Calculations on tungstenite (tungsten(IV) sulfide) (space group P6₃/mmc, no. 194) with PW91 (remark: doubtful: it includes the strain energy of another functional's geometry) yield a formation energy from the elements of -0.82 eV atom⁻¹. When it is measured, the formation enthalpy is -259.4 kJ/mol (hexagonal, 298 K).

Calculations on the LuP₂Sc(110) surface (space group P4/mmm, no. 123) (8.2 Å thick film) with PET-MAD-S 1.6 (machine-learned potential) yield a surface energy γ of 0.91 J/m².

Calculations on Li8S3O (space group Pm-3m) with PBEsol yield a relative permittivity εr (electronic contribution, averaged over directions) of 3.856.

With r2SCAN, we obtain for an arsenic atom occupying a sulfur lattice site (site 1 of 3) in PtS₆Sn₂ (space group P-3m1, no. 164) (1 out of 24) (remark: doubtful: the moment doesn't fit the electron count, so bands are partly filled on this k-mesh) a net spin magnetic moment per cell of 0.778 μB and a largest local magnetic moment (spin contribution) of 0.142 μB.

Calculations on the platinum digermanide(001) surface (space group Pnnm, no. 58) (7.3 Å thick film) with r2SCAN yield a vacuum work function of 4.66 eV.

Calculations on neutral interstitial cobalt in CoNi₃Si₈ (space group Pm-3m, no. 221) (calculated in a cell of 24 atoms) with PBEsol yield a largest host-atom relaxation distance of 2.647 angstrom.

With SevenNet-l3i5 (machine-learned potential), we obtain for a neutral Li interstitial in LuScSbBi (space group R3m) (28-atom cell, from the pure elements) a ΔEf of 0.27 eV.

With r2SCAN, we obtain for NbC (space group P63/mmc) a density of states N(E) averaged over approximately EF ± 0.2 eV of 0.415 states/eV per atom.